Computed values

G0W0@ωB97X-D3(BJ)//ωB97X-D3(BJ) gives gaseous SiMe3(hfac) (name: (hexafluoroacetylacetonato)trimethylsilane) (remark: not checked against measurements) an EB of occupied level 28 (numbered from the HOMO, degenerate levels grouped) of 24.8 eV, an EB of occupied level 29 (numbered from the HOMO, degenerate levels grouped) of 26.1 eV, an EB of occupied level 30 (numbered from the HOMO, degenerate levels grouped) of 33.0 eV, an EB of occupied level 31 (numbered from the HOMO, degenerate levels grouped) of 38.4 eV and an EB of occupied level 32 (numbered from the HOMO, degenerate levels grouped) of 41.2 eV.